Simulation summary

Compound  Space group  Case  Theory  Remark  Result
TiWCoAl3  Amm2  -  r2SCAN meta-GGA  doubtful: it includes the strain energy of another functional's geometry  formation energy -0.23 eV/atom
Ba2O6RuTi  P4/mmm, no. 123  -3% biaxial strain in the (001) plane  DFT (PBEsol)  -  computed Eg 0.00 eV
HfLa3Mn5O14  P321, no. 150  -  PBE+U  -  mean atomic volume 14.1 Å³ per atom
YSc4In3N8  Pm  -  DFT (PBEsol)  -  smallest first-neighbour distance of indium 2.281 Å; first-shell In bond distance (max.) 2.404 Å
Al2SeTe  R3m, no. 160  -  PBE+D3(BJ)  -  elastic stiffness constant C13 9.91 GPa; elastic stiffness constant C33 34.04 GPa; elastic stiffness constant C44 9.93 GPa; Poisson's ratio (Voigt–Reuss–Hill average) 0.238
CdMg4O5  Immm, no. 71  -  HSE03  -  computed minimum direct band gap 4.450 eV
Ba2O6SnZr  P4/mmm, no. 123  at 3 GPa  DFT (PBE)  -  mean atomic volume 14.6 Å³ per atom
CrHf2N5Nb2  I4/mmm, no. 139  +2.4% biaxial strain in the (001) plane, other dimensions held  DFT-LDA  -  D(E) averaged from about 0.2 eV below to about 0.2 eV above EF 0.446 states/eV per atom; spin polarization P close to the Fermi level 1.80 %; largest local magnetic moment (spin contribution) 2.150 Bohr magnetons